Q: What does DFT (r2SCAN) give for LaRh3 (space group R-3m, #166) (remark: without LO-TO splitting)?
A: The maximum zone-center phonon frequency (no LO-TO splitting) is 258 1/cm.

Q: What does DFT (r2SCAN) give for YAgF4 (space group P4/mmm, #123) (remark: without LO-TO splitting)?
A: The maximum zone-center phonon frequency (no LO-TO splitting) is 420 1/cm.

Task: estimate the r²SCAN+U+rVV10 result for In3Cr2Cl9 (space group P63/mmc) (remark: has imaginary modes; without LO-TO splitting).
Answer: maximum zone-center phonon frequency (no LO-TO splitting) 375 1/cm

Task: estimate the DFT (r2SCAN) result for KPO3NH3 (space group P21/c, #14) (remark: without LO-TO splitting).
Answer: maximum zone-center phonon frequency (no LO-TO splitting) 3089 1/cm

Task: estimate the DFT (r2SCAN) result for CuCrHfS4 (space group Imma, #74) (remark: without LO-TO splitting).
Answer: maximum zone-center phonon frequency (no LO-TO splitting) 397 1/cm

Task: estimate the r²SCAN+U result for MnFe3Te4 (space group Cm, #8) (remark: without LO-TO splitting).
Answer: maximum zone-center phonon frequency (no LO-TO splitting) 219 1/cm

Q: What does DFT (r2SCAN) give for Cs2Cu3SnF12 (space group R-3m, #166) (remark: has imaginary modes; without LO-TO splitting)?
A: The maximum zone-center phonon frequency (no LO-TO splitting) is 569 1/cm.

Q: What does DFT (r2SCAN) give for CuZnRhF6 (space group P42nm, #102) (remark: without LO-TO splitting)?
A: The maximum zone-center phonon frequency (no LO-TO splitting) is 517 1/cm.

Task: estimate the r²SCAN+U result for Sr4FeMoO8 (space group C2/m, #12) (remark: without LO-TO splitting).
Answer: maximum zone-center phonon frequency (no LO-TO splitting) 840 1/cm

Task: estimate the r²SCAN+rVV10 result for Bi6MnTe10 (space group R-3m) (remark: without LO-TO splitting).
Answer: maximum zone-center phonon frequency (no LO-TO splitting) 155 1/cm

Task: estimate the r²SCAN+U result for Mn2Pd3O8 (space group C2/m, #12) (remark: without LO-TO splitting).
Answer: maximum zone-center phonon frequency (no LO-TO splitting) 624 1/cm

Q: What does r²SCAN+rVV10 give for Ba3Ca3As4P2 (space group P-62m, #189) (remark: without LO-TO splitting)?
A: The maximum zone-center phonon frequency (no LO-TO splitting) is 300 1/cm.

Task: estimate the DFT (r2SCAN) result for AgMg(CO3)2 (space group P-1, #2) (remark: without LO-TO splitting).
Answer: maximum zone-center phonon frequency (no LO-TO splitting) 1515 1/cm

Q: What does r²SCAN+rVV10 give for BiAsSe3 (space group R3m, #160) (remark: without LO-TO splitting)?
A: The maximum zone-center phonon frequency (no LO-TO splitting) is 219 1/cm.

Task: estimate the r²SCAN+rVV10 result for CsHo2Ag3Te5 (space group Cmcm, #63) (remark: without LO-TO splitting).
Answer: maximum zone-center phonon frequency (no LO-TO splitting) 148 1/cm

Task: estimate the DFT (r2SCAN) result for MgSc2F8 (space group C2/m, #12) (remark: without LO-TO splitting).
Answer: maximum zone-center phonon frequency (no LO-TO splitting) 606 1/cm

Task: estimate the DFT (r2SCAN) result for BaSi6ON8 (space group Imm2, #44) (remark: without LO-TO splitting).
Answer: maximum zone-center phonon frequency (no LO-TO splitting) 1157 1/cm

Q: What does DFT (r2SCAN) give for TlCuAsO4 (space group C2/c, #15) (remark: without LO-TO splitting)?
A: The maximum zone-center phonon frequency (no LO-TO splitting) is 884 1/cm.

Task: estimate the r²SCAN+rVV10 result for RbGaCl4 (space group Pnma, #62) (remark: has imaginary modes; without LO-TO splitting).
Answer: maximum zone-center phonon frequency (no LO-TO splitting) 400 1/cm

Task: estimate the r²SCAN+rVV10 result for MgTe (space group R3m) (remark: without LO-TO splitting).
Answer: maximum zone-center phonon frequency (no LO-TO splitting) 277 1/cm

Q: What does DFT (r2SCAN) give for BaPd2F11 (space group I4/mcm, #140) (remark: has imaginary modes; without LO-TO splitting)?
A: The maximum zone-center phonon frequency (no LO-TO splitting) is 673 1/cm.

Task: estimate the DFT (r2SCAN) result for Na2Ca3Ta2O9 (space group R32, #155) (remark: without LO-TO splitting).
Answer: maximum zone-center phonon frequency (no LO-TO splitting) 832 1/cm

Task: estimate the r²SCAN+U+rVV10 result for Rb3Mn2Br2Cl5 (space group I4/mmm, #139) (remark: without LO-TO splitting).
Answer: maximum zone-center phonon frequency (no LO-TO splitting) 248 1/cm

Q: What does r²SCAN+rVV10 give for SnBSe3 (space group P1, #1) (remark: without LO-TO splitting)?
A: The maximum zone-center phonon frequency (no LO-TO splitting) is 645 1/cm.

Task: estimate the DFT (r2SCAN) result for NbNiGa (space group F-43m, #216) (remark: without LO-TO splitting).
Answer: maximum zone-center phonon frequency (no LO-TO splitting) 271 1/cm

Task: estimate the r²SCAN+rVV10 result for Cs3Bi2Cl9 (space group P-3m1, #164) (remark: without LO-TO splitting).
Answer: maximum zone-center phonon frequency (no LO-TO splitting) 291 1/cm

Q: What does r²SCAN+U give for Ba4FeTi2O10 (space group Cmce, #64) (remark: without LO-TO splitting)?
A: The maximum zone-center phonon frequency (no LO-TO splitting) is 797 1/cm.

Task: estimate the r²SCAN+U result for MnTi3V2(PO4)6 (space group R3, #146) (remark: without LO-TO splitting).
Answer: maximum zone-center phonon frequency (no LO-TO splitting) 1252 1/cm

Q: What does DFT (r2SCAN) give for langasite-type La3Zn3SbSi2O14 (remark: has imaginary modes; without LO-TO splitting)?
A: The maximum zone-center phonon frequency (no LO-TO splitting) is 937 1/cm.

Q: What does r²SCAN+rVV10 give for AgIn3As2S2 (space group P-4m2, #115) (remark: without LO-TO splitting)?
A: The maximum zone-center phonon frequency (no LO-TO splitting) is 292 1/cm.

Task: estimate the DFT (r2SCAN) result for B2 YZn (space group Pm-3m) (remark: without LO-TO splitting).
Answer: maximum zone-center phonon frequency (no LO-TO splitting) 148 1/cm

Task: estimate the r²SCAN+U result for TiTa3O6 (space group R-3) (remark: without LO-TO splitting).
Answer: maximum zone-center phonon frequency (no LO-TO splitting) 730 1/cm